Calculated properties

compound; symmetry; system; functional; remark; result
NaScRh2; No. 225; spin-orbit: if heavy; linear response in r2SCAN; -; electron-phonon coupling λ in r2SCAN, with any correction for spin-orbit coupling 0.18
ReRu3; No. 194; -; DFT (r2SCAN); -; "root-mean-square Fermi velocity 4.76 10⁵ m/s; plasma frequency along a 5.11 eV; plasma frequency along b 5.11 eV; plasma frequency along c 5.91 eV"
In5Se8; F-43m; -; DFT (r2SCAN); -; "density 5.65 g/cm³; energy above competing phases 74 meV/atom; cohesive energy 3.07 eV/atom; states at Fermi level 0.74 per eV per atom"
LuMoO4; No. 15; -; hybrid DFT (HSE06); without scattering by spins; "lattice thermal conductivity along a at 300 K by the Boltzmann equation in HSE06 5.55 W/(m K); lattice thermal conductivity along b at 300 K by the Boltzmann equation in HSE06 4.42 W/(m K); lattice thermal conductivity along c at 300 K by the Boltzmann equation in HSE06 5.71 W/(m K); mean lattice thermal conductivity with one isotope of each element at 300 K by the Boltzmann equation in HSE06 5.27 W/(m K); lattice thermal conductivity in its best direction at 300 K by the Boltzmann equation in HSE06 5.78 W/(m K)"
Mo7Tc; Im-3m; -; DFT (r2SCAN); -; "spread of the superconducting gap over the Fermi surface in r2SCAN 53 %; coherence length without defects in r2SCAN 61 nm; London penetration depth without defects in r2SCAN 38 nm; product of λ and the phonons' mean square energy in r2SCAN 363 meV²; logarithmic mean energy of the phonons that couple in r2SCAN 21.2 meV"
Tm4B6O15; No. 15; -; DFT (r2SCAN); -; bulk modulus 174 GPa
CsLiCrO4; F-43m; -; DFT (r2SCAN); -; "shear modulus 15 GPa; Young's modulus 39 GPa"
CdIn5S8; F-43m; -; DFT (r2SCAN); -; bulk modulus 66 GPa
Sb2OSe2; No. 12; temperature: 300; HSE06+D3; -; "lattice thermal conductivity in its best direction at 300 K by the Boltzmann equation in HSE06 4.64 W/(m K); mean lattice thermal conductivity with one isotope of each element at 300 K by the Boltzmann equation in HSE06 2.31 W/(m K); share of the heat-carrying phonons' scattering that is by four-phonon collisions at 300 K by the Boltzmann equation in HSE06 12.4 %; free path beyond which half of the heat is carried at 300 K by the Boltzmann equation in HSE06 13.7 nm; lattice thermal conductivity along a at 300 K by the Boltzmann equation in HSE06 1.09 W/(m K); lattice thermal conductivity along b at 300 K by the Boltzmann equation in HSE06 4.64 W/(m K)"
Sr3Sc4O9; No. 146; -; DFT (r2SCAN); -; "lattice thermal conductivity along a at 300 K by the Boltzmann equation in r2SCAN 2.05 W/(m K); lattice thermal conductivity along b at 300 K by the Boltzmann equation in r2SCAN 2.05 W/(m K); lattice thermal conductivity along c at 300 K by the Boltzmann equation in r2SCAN 2.54 W/(m K); free path beyond which half of the heat is carried at 300 K by the Boltzmann equation in r2SCAN 11.2 nm; mean lattice thermal conductivity with one isotope of each element at 300 K by the Boltzmann equation in r2SCAN 2.22 W/(m K); share of the heat-carrying phonons' scattering that is by four-phonon collisions at 300 K by the Boltzmann equation in r2SCAN 14.9 %"
Fe4AlSi3; No. 123; -; DFT (r2SCAN); -; volume 10.4 Å³ per atom
Y2Sc3Rh2; No. 12; -; r2SCAN, with independent particles; -; "film's extinction coefficient k at 193 nm 1.79; film's refractive index n at 193 nm 1.21; thickness for an optical density of 3 at 193 nm 62 nm"